Calculated properties

Formula  System  Method  Remark  Conduction band minimum below the vacuum level [eV]
1T-PtSSe  2D slab, 2-layer  PBE+D3(BJ)  doubtful  5.4
LiGaS2  (11-20)-oriented slab, ca. 8 Å thick, in the ordered crystal's own setting, outermost S sites occupied by O  PBE+D3(BJ)  -  3.5